4H-SiC (P63mc), Cr on Si's site, 4H polytype, charge 0, spin 1, on the quasi-cubic site of Si, about C3v symmetry, nucleus: C with 4 Si at 1.88 to 1.89 Å, 3.64 Å from the atom with the most spin, mean of 6 alike / r2SCAN on HSE06 geometries / N↑ − N↓ in the atom's Voronoi cell: 0.000 electrons
diamond cubic Si (Fd-3m), Co on Si's site, charge -2, spin 3/2, about Td symmetry, nucleus: Si with 4 Si at 2.35 to 2.36 Å, 3.84 Å from the atom with the most spin, mean of 12 alike / PBEsol on HSE06 geometries (remark: sensitive to the k-mesh) / N↑ − N↓ in the atom's Voronoi cell: 0.026 electrons